Computed values

Calculations on ordered Cd0.75Zn0.25O in Pmn21, orthorhombic with MS-PBEl yield a computed E_LUMO − E_HOMO of 0.084 eV.
With PET-OMat-S (machine-learned potential), we obtain for Fe2Pd4SeS3 in Cm a polycrystalline shear wave velocity of 2.354 km s⁻¹ and a Debye temperature ΘD from the average sound velocity of 318.9 K.
Calculations on a two-dimensional (2D) nanosheet of MgTeMoO6 in P21212, orthorhombic (2 ML) with EV93 yield an effective mass of electrons of 1.26 m_e.
Calculations on the V_Al (q = 0) defect (site 2 of 2) in TiAl2 in P63/mmc, hexagonal (simulation box of 36 atoms) with MS-PBEl yield a density of states within about 0.4 eV of the Fermi energy of 0.605 states/eV per atom.